crystal	space group	method	Drude plasma energy ħΩ_p [eV]	RMS Fermi velocity [×10⁵ m/s]	λ × ρ0 [×10⁻¹⁶ Ω m²]	min. plasma freq. [eV]	Drude plasma energy (maximum over directions) [eV]	electrical resistivity times electron mean free path (ρ·λ) for transport along the best axis [×10⁻¹⁶ Ω m²]
Bi2Y6Zn	P-62m	r2SCAN+rVV10	1.77	3.07	51.2	1.22	2.53	25.0
C2CaCo	Cc	DFT-r2SCAN	0.44	1.32	361	0.37	0.54	253
HfPtZn2	Cmcm	DFT-r2SCAN	4.08	6.22	19.7	3.44	4.52	17.1
MnPtZn2	Pmmn	DFT-r2SCAN	4.72	6.56	15.0	2.69	6.05	9.60
MnPt2Zn8	Immm	DFT-r2SCAN	4.31	6.00	17.6	3.05	5.87	10.6
Ca2PtRuSn4	Amm2	DFT-r2SCAN	3.66	5.62	22.4	3.16	4.42	15.3
Al2Au4Mn	I4/mmm	DFT-r2SCAN	5.97	8.93	12.9	5.78	6.33	11.3
Ca2Cu3Ge4Ir	P-4m2	DFT-r2SCAN	5.11	6.77	13.5	3.14	5.85	10.3